Simulation summary

According to r2SCAN on r2SCAN+rVV10 geometries, an F atom (bonded to Ti; accepting 2 H bonds from O; one of 2 alike) of intact adsorbed TiF4 on hydroxylated α-Al2O3(0001) termination with 15.3 μ-OH/nm² (surface coverage 0.73 nm⁻²) has an atoms-in-molecules (AIM) charge on F in the ground state of -0.69 e, a Bader charge of F with the core hole (hole charge included) of 0.01 e, a Bader electrons gained by the adsorbate upon core-hole creation (overestimates the charge transfer) of 0.18 and an initial-state F 1s CLS range over like atoms (max − min) of 0.06 eV.

According to r2SCAN on r2SCAN+rVV10 geometries, an F atom (in F4W; bonded to W; one of 4 alike) of the adsorbed product of the step O-H* + O-WF5* → (O)2WF4* + HF (earlier: WF6 binds at O-H and loses F as HF) on non-crystalline SiO2 carrying 4.1 OH per nm² of surface (surface coverage 0.69 nm⁻²) (remark: one small patch, and a learned potential made the glass; the surface is metastable, as it has a lower form; the product may have lower forms) has an atoms-in-molecules (AIM) charge on F in the ground state of -0.62 e, a Bader charge of F with the core hole (hole charge included) of 0.03 e, a Bader electrons gained by the adsorbate upon core-hole creation (overestimates the charge transfer) of 0.24 and an initial-state F 1s CLS range over like atoms (max − min) of 0.46 eV.